DFT results

According to r2SCAN, Cu substituting for Ni at the coincidence interface of Si-terminated NiSi2(111) with N-terminated TiN(111) (substituting on the most compressed Ni site, one solute atom per 0.88 nm², matched at 7:12 surface cells, rotated by 10.9°, TiN strained by -2.8% and -2.8%) (remark: not checked against measurements; an idealized interface, with no sites tried inside the TiN) has an energy change on moving the solute from a substitutional site in bulk NiSi2 to the segregation site of -0.54 eV.
At the rev-vdW-DF2 level, the reaction Mo(N(CH3)2)4* → Mo(CH3NCH2)(N(CH3)2)3* + H* on Mo(321) precovered with 10.8 NH per nm² (1.67 nm² cell) (remark: this method missed its lab check on clean surfaces' barriers; the clean surface was searched harder than the layer; it binds differently on the clean surface) shows a coverage-induced shift of the transition-state energy from its clean-surface value, both relative to the gas phase of 4.00 eV.
At the optB86b-vdW on r²SCAN geometries level, vacancy-mediated migration of Be in Ti2CN [#141] (ordered-alloy cell, substitutional defect at Ti as a complex with a Ti monovacancy) (remark: not checked against measurements; activation energies built on it missed their lab check) shows a migration barrier in all three dimensions of 3.48 eV and a highest transition-state energy among the impurity hops, referenced to the ground-state impurity–vacancy complex of 3.48 eV.
According to r2SCAN, a Ga atom (bonded to 4 O at 1.81 to 1.92 Å) in amorphous InGaZnO_x (In/Ga/Zn molar ratio 1/4/1) (melt-quench model no. 6, without defects) (remark: such values missed their lab check; a learned potential made the glass; the sign means little, as η is near 1) has a ⁷¹Ga C_Q of -17.3 MHz and a quadrupolar asymmetry parameter η_Q of 0.91.
According to r²SCAN+rVV10, the band of the Si-O stretch of OH bonded to Si (mixed with the motion of the slab's own bonds; 2 modes per cell) at the reacting site before the step O-HfCl3* + iPrOH → O-HfCl2(OiPr)* + HCl (earlier: HfCl4 binds at O-H and loses Cl as HCl) on Q³ α-cristobalite SiO2(101) surface (4.9 SiOH nm⁻²) (supercell cross-section 1.6 nm²) (remark: such values missed their lab check in r2SCAN+rVV10) has an intensity-weighted harmonic frequency ΣI_iω_i/ΣI_i of 983 cm⁻¹ and a harmonic vibrational frequency upon H-to-D isotopic substitution of 958 cm⁻¹.
At the HSE06 on r²SCAN+rVV10 geometries level, polar orthorhombic (Pca21) HfO2 with In on 6.25% of the cation sites and compensating vacancies on 1.56% of the O sites ((001) film at -2% biaxial strain, one quasi-random Hf30In2O63 cell, uniform polarization reversal through the tetragonal structure) shows a calculated bandgap energy (at the transition state) of 5.21 eV.
At the r2SCAN level, an O vacancy with added H near the interface of Al-doped HfO2/SiO2 on Si(001) (0.5 Å into the amorphous SiO2 from interface 2, the first interface of SiO2 with HfO2) (remark: one site in one model; the passivant doesn't stay bonded at the defect; includes a wider rearrangement of the stack; the same calculation in HSE06 missed its lab check) shows an E(+1/-1) − E_V, with E_V of Si of 0.53 eV.
According to HSE06 on r²SCAN geometries, an O atom (bonded to 3 Ga; 2.83 Å from the defect) at an O vacancy holding one H (charge +1; as H on metal; the missing O was bonded to 2 In and 2 Ga; nearest metals Ga at 1.9 Å, In at 2.1 Å, In at 2.3 Å, Ga at 2.5 Å and Ga at 3.7 Å) in amorphous In-Ga oxide (In:Ga = 1:2) (remark: such values missed their lab check; a learned potential made the glass; the structure isn't a minimum in HSE06) has a C_Q(¹⁷O) of 4.50 MHz.
At the HSE06 on r²SCAN+rVV10 geometries level, PtSSe (Se/Pt/S, bottom to top) atop monolayer HfS2, AbC BaC stacking (sites labeled bottom to top, uppercase for anions and lowercase for cations, strained to the same lattice parameter) (remark: not checked against measurements) shows a valence-band maximum (VBM) energy referenced to the upper vacuum level, at a fraction 0.41 of the path from Γ to K of -6.976 eV, a layer-projected weight of the valence band maximum (VBM) on layer 1 from the bottom of 2 %, a layer-projected weight of the valence band maximum (VBM) on layer 2 from the bottom of 98 %, a M-point conduction-band minimum (CBM) measured from the upper-surface vacuum level of -5.833 eV, a layer 1 contribution to the CBM (layers counted from the bottom) of 100 % and a layer 2 contribution to the CBM (layers counted from the bottom) of 0.00 %.
At the r2SCAN level, N on O's site in amorphous In-Ga oxide (In:Ga = 1:5) (mean over sites) (remark: a learned potential made the glass; not checked against measurements, and a related check on crystals missed; a single hole may be bound too weakly) shows an effective U of the defect of 0.38 eV.
At the harmonic transition-state theory on rev-vdW-DF2 level, the surface reaction Hf(NH3)Br2_ads → Hf(NH3)Br_ads + Br_ads on HfN(100), Hf/N termination (remark: this method missed its lab check on barriers) shows a log10 of the rate constant of the forward reaction in s⁻¹ at 200 °C of 5.2, a log10 of the rate constant of the forward reaction in s⁻¹ at 300 °C of 6.5 and a log10 of the rate constant of the forward reaction in s⁻¹ at 400 °C of 7.4.
According to RPBE//rev-vdW-DF2, Br loss from MoBr3* to give MoBr2* and Br* on the Si-terminated (110) facet of Mo3Si already carrying 17.7 Si adatoms per nm² (cell cross-section 1.35 nm^2) (remark: the surface itself rearranges; the search may have missed a lower arrangement of the layer) has a reverse reaction barrier with respect to separately adsorbed products of 0.27 eV and a coverage-induced shift of the transition-state energy from its clean-surface value, both relative to the gas phase of -0.13 eV.
At the r²SCAN+rVV10 level, the etch step (*Ge)SiI3 + H(g) → *Ge• + SiHI3(g) (H• breaking the last Si-Ge back bond, from the Si side) on Ge(111), with one H on each top Ge atom (1.25 nm² cell) (remark: a state is metallic, and so sensitive to the k-mesh) shows a zero-point correction to the activation barrier (from the start of the path) of -0.02 eV.
At the TASK on r²SCAN geometries level, MgZnO2 (Pmc21) with Mo on 12.5% of the Mg sites (2.6×10²¹ cm⁻³) (ordered alloy, periodic array of neutral dopants, at the undoped r2SCAN lattice, site symmetry 1, no spin-orbit coupling) (remark: not checked against measurements; the host is distorted throughout the cell; another form is close in energy, and other methods may prefer it) shows a first moment of the lowest majority-spin Mo d conduction-band level above the VBM of 4.30 eV, a bottom of the lowest Mo d level in the majority-spin channel of the conduction band, relative to the valence band maximum of 4.18 eV, a top of the lowest Mo d level for majority spin inside the conduction band, VBM-referenced of 4.35 eV, an occupancy of the lowest majority-spin Mo d level in the conduction band of 0.0 % and a localisation on the Mo atom of the lowest majority-spin Mo d band in the conduction band of 68 %.
At the transition-state theory on RPBE//r²SCAN+rVV10 level, the reaction O-H* + ZrI4 → O-ZrI3* + HI (first ligand exchange) on hydroxylated monoclinic-phase HfO2(-111) at 2.3 terminal plus 2.3 bridging OH per nm² (slab area 1.31 nm² per cell) (remark: r2SCAN+rVV10 missed its lab check on barriers; other bonds change too) shows a log10 k_forward in s⁻¹ out of the initial state at 100 °C of 1.5.
At the r²SCAN with half a core hole level, an O atom (of a hydroxyl; neighbours Zn at 1.92 Å (which has 4 O), Zn at 2.11 Å (4 O), Zn at 2.21 Å (4 O); H at 0.976 Å; 0.98 Å from the defect) at interstitial H (charge +1; as a hydroxyl; nearest metals Zn at 2.4 Å, Zn at 2.4 Å, Zn at 2.4 Å, Zn at 2.7 Å and Ga at 2.7 Å) in amorphous Ga-Zn oxide (Ga:Zn = 1:1) (1 eV broadening, energy scale calibrated to ZnO's measured peak) (remark: not checked against measurements; a learned potential made the glass) shows an O K-edge XAS peak cross-section (1st of 2 peaks) of 1.20 Mb and an oxygen K-edge photoabsorption cross section at peak 2 of 2 of 1.19 Mb.